[CHGNet 0.3.0 (machine-learned potential)] Li8AuCu (space group I4_1/a), +1% biaxial strain in the (001) plane: volume = 16.3 Å³ per atom
[DFT-PBEsol] Pd9FeMn2 (space group P-3m1): formation energy = -0.16 eV per atom
[DFT-r2SCAN] FeV3P4 (space group Pm) (remark: doubtful): mean distance from the Fe site to its 6 nearest neighbours = 2.366 Å
[DFT-r2SCAN] Ni3B2 (space group Imma): density = 7.094 g/cm³, mean distance to the nearest neighbour = 1.971 Å, lattice constant a = 2.714 Å, lattice constant b = 5.350 Å, lattice constant c = 12.75 Å, mean distance from the Ni site to its first shell of neighbours = 2.021 Å; vs lab value: Ni3B2 (phase not stated): density = 7.5 g/cm³ (pycnometric)